According to r2SCAN meta-GGA, an O atom (bonded to 2 In, 1 Ga and 1 Zn; to 2 In and 1 Ga without the defect; 2.60 Å from the defect) at interstitial H (charge -1; as H on metal; nearest metals Ga at 1.7 Å, Zn at 1.8 Å, Ga at 2.9 Å, Zn at 2.9 Å and Ga at 3.2 Å) in amorphous InGaZnO4 (a-InGaZnO4) (remark: not checked against measurements; a learned potential made the glass; usually not the lowest form at this charge; without the cell's charged background, about 0.2 eV higher per unit of positive charge; with the core hole its sign may differ) has an initial-state O 1s core-level binding energy shift relative to the O average in the defect-free film of -0.42 eV and an initial-state oxygen 1s core-electron binding energy minus that of the same atom without the defect of -0.01 eV.

At the r2SCAN meta-GGA level, an O atom (bonded to 1 In and 2 Zn; 1.75 Å from the defect) at interstitial H (charge +1; as a hydroxyl; nearest metals Zn at 2.5 Å, In at 2.6 Å, Zn at 2.6 Å, Zn at 2.6 Å and Zn at 2.6 Å) in amorphous indium zinc oxide with an atomic In:Zn ratio of 1:3 (remark: not checked against measurements; a learned potential made the glass; without the cell's charged background, about 0.2 eV higher per unit of positive charge; with the core hole its sign may differ) shows an initial-state O 1s core-level binding energy shift relative to the O average in the defect-free film of 0.12 eV and an initial-state oxygen 1s core-electron binding energy minus that of the same atom without the defect of 0.26 eV.

According to r2SCAN meta-GGA, an O atom (bonded to 2 In and 2 Zn; 3.58 Å from the defect) at an O vacancy holding two H (charge +2; as one H on metal and a hydroxyl; the missing O was bonded to 2 In and 2 Zn; nearest metals In at 2.0 Å, Zn at 2.1 Å, In at 2.7 Å, Zn at 3.3 Å and Zn at 3.4 Å) in amorphous indium zinc oxide with an atomic In:Zn ratio of 2:1 (remark: not checked against measurements; a learned potential made the glass; without the cell's charged background, about 0.2 eV higher per unit of positive charge; with the core hole its sign may differ) has an initial-state O 1s core-level binding energy shift relative to the O average in the defect-free film of -0.17 eV and an initial-state oxygen 1s core-electron binding energy minus that of the same atom without the defect of 0.20 eV.

At the r2SCAN meta-GGA level, an O atom (bonded to 2 Ga and 2 Zn; 2.94 Å from the defect) at an O vacancy (charge 0; the missing O was bonded to 1 In, 1 Ga and 1 Zn; nearest metals Zn at 1.5 Å, Ga at 1.6 Å, In at 2.5 Å, Ga at 3.1 Å and Ga at 3.1 Å) in amorphous In-Ga-Zn oxide (In:Ga:Zn = 1:3:2) (remark: not checked against measurements; a learned potential made the glass; with the core hole its sign may differ) shows an initial-state O 1s core-level binding energy shift relative to the O average in the defect-free film of 0.32 eV and an initial-state oxygen 1s core-electron binding energy minus that of the same atom without the defect of -0.27 eV.

At the r2SCAN meta-GGA level, an O atom (bonded to 1 In and 2 Ga; 3.66 Å from the defect) at an O vacancy holding one H (charge -1; as H on metal; the missing O was bonded to 1 In, 1 Ga and 1 Zn; nearest metals In at 2.2 Å, In at 2.6 Å, Ga at 3.3 Å, Zn at 3.6 Å and Ga at 3.8 Å) in amorphous In-Ga-Zn oxide (In:Ga:Zn = 2:1:1) (remark: not checked against measurements; a learned potential made the glass; it may ionize in a larger cell; metals trap two of the electrons, and in HSE06 such forms are almost never as stable as charge +1; includes a lasting rearrangement of the glass; without the cell's charged background, about 0.2 eV higher per unit of positive charge; with the core hole its sign may differ) shows an initial-state O 1s core-level binding energy shift relative to the O average in the defect-free film of -0.17 eV and an initial-state oxygen 1s core-electron binding energy minus that of the same atom without the defect of -0.03 eV.

According to r2SCAN meta-GGA, an O atom (bonded to 3 Ga; 2.67 Å from the defect) at an O vacancy holding one H (charge +1; as H on metal; the missing O was bonded to 3 Ga; nearest metals Ga at 2.0 Å, Ga at 2.2 Å, Ga at 2.7 Å, Ga at 3.0 Å and Ga at 3.3 Å) in amorphous indium gallium oxide with an atomic In:Ga ratio of 1:5 (remark: not checked against measurements; a learned potential made the glass; includes a lasting rearrangement of the glass; without the cell's charged background, about 0.2 eV higher per unit of positive charge; with the core hole its sign may differ) has an initial-state O 1s core-level binding energy shift relative to the O average in the defect-free film of 0.20 eV and an initial-state oxygen 1s core-electron binding energy minus that of the same atom without the defect of 0.21 eV.